Cu2TiBr6 [R-3] by r2SCAN+rVV10 (remark: without LO-TO splitting) → ω$_{max}$(Γ) 256 cm⁻¹
InAlSe2Te [Cm] by DFT (LDA) → electronic density of states near the Fermi level (within about 0.2 eV) 0.102 states/eV per atom